The reaction MoO2Cl2 → MoO2Cl* + Cl* at a full inhibitor layer of (dimethylamino)trimethylsilane (bound by SiMe3(NMe2) → SiC4H12N* + CH3*; 0.9 per nm²) on bare amorphous Al2O3 (1.11 nm² cell, gas at 10 Pa) was studied in transition-state theory on HSE06-D3(BJ)//r2SCAN+rVV10 (remark: not checked against measurements; one patch of a glass that a learned potential made; the product can fall back, so it assumes a further step that takes 1 s; with estimated vibrations), where its log10(net TOF / s⁻¹) at 250 °C, without competing reactions equals -4.0, its log10(net TOF / s⁻¹) at 400 °C, without competing reactions equals -6.1 and its log10(net TOF / s⁻¹) at 550 °C, without competing reactions equals -7.7.